Computed values

TASK predicts that interstitial H near the interface of SiO2 on Si(001) under 1.5% biaxial tension (1.2 Å into the amorphous SiO2 from interface 1, bonded to 1 Si at charge +1, bonded to 1 H at charge -1) (remark: one site in one model; one charge is only metastable; its rebonding leaves an atom further out short of a bond; the defect moves or rebonds away from this site; the H stays a proton, with its electrons on the stack's own atoms; not converged with the cell's size; its depth differs with its charge; the same calculation in HSE06 missed its lab check) has an ε(0/-1) − E_VBM, Si of -0.22 eV. TASK gives an O vacancy near the interface of HfO2/SiO2 on Si(110) (1.2 Å into the amorphous SiO2 from interface 1, the upper (110) face of Si against SiO2, at a site bonded to 2 Si) (remark: one site in one model; one charge is only metastable; a charge may be bound only by the small cell; the same calculation in HSE06 missed its lab check) an ε(-1/-2) − E_VBM, Si of 1.74 eV.